A Ga substitutional on Be in bromellite (beryllium monoxide) (q = -1) was studied in PBEsol, where its on-site IFC of Ga (softest axis) equals 11.2 eV/Å², its on-site force constant of Ga along the intermediate principal axis equals 11.2 eV/Å² and its maximum principal value of the onsite force-constant tensor Φ_ii of the gallium atom equals 13.5 eV/Å². Within HSE06, a Ga substitutional on Si in beta-trisilicon tetranitride (charge state q = 0, spin S = 1/2) (remark: its small supercell probably lowers the symmetry) is found to have an on-site IFC of Ga (softest axis) of 15.5 eV/Å², an on-site force constant of Ga along the intermediate principal axis of 25.7 eV/Å² and a maximum principal value of the onsite force-constant tensor Φ_ii of the gallium atom of 30.2 eV/Å².